{"formula": "MoTiTe4", "case": "ultrathin sheet", "xc": "PBE", "density of states within about 0.2 eV of the Fermi energy [states/eV per atom]": 0.725}
{"formula": "Ti", "sg": "Fm-3m, cubic", "case": "at 2 GPa", "xc": "PBE", "density of states within about 0.2 eV of the Fermi energy [states/eV per atom]": 1.688, "⟨v_F⟩ [10⁵ m/s]": 3.444, "H − H(P6/mmm) [meV per atom]": 67.87}
{"formula": "WAsBr", "sg": "P-6m2, hexagonal", "xc": "rev-vdW-DF2", "density of states within about 0.2 eV of the Fermi energy [states/eV per atom]": 0.739}
{"formula": "TiCoO2Br2", "case": "ultrathin sheet, uniaxial strain of -1% in the sheet plane, transverse to the shortest primitive vector", "xc": "LDA", "remark": "doubtful", "density of states within about 0.2 eV of the Fermi energy [states/eV per atom]": 0.541, "spin polarization near the Fermi level [%]": -92.24}
{"formula": "BeGeCTe", "sg": "R3m", "case": "on the lattice of BeSnCTe", "xc": "LDA", "density of states within about 0.2 eV of the Fermi energy [states/eV per atom]": 0.576, "⟨v_F⟩ [10⁵ m/s]": 5.906}
{"formula": "Ag3TaTi2", "sg": "P4/mmm, tetragonal", "xc": "rSCAN", "density of states within about 0.2 eV of the Fermi energy [states/eV per atom]": 0.950}
{"formula": "NiCoB2", "sg": "Amm2, orthorhombic", "xc": "RPBE", "density of states within about 0.2 eV of the Fermi energy [states/eV per atom]": 0.527, "⟨v_F⟩ [10⁵ m/s]": 3.221}
{"formula": "AlGa2InSe6", "sg": "R3, rhombohedral", "case": "(0001) plane strained biaxially by +1.6%", "xc": "r²SCAN", "remark": "doubtful", "density of states within about 0.2 eV of the Fermi energy [states/eV per atom]": 0.007}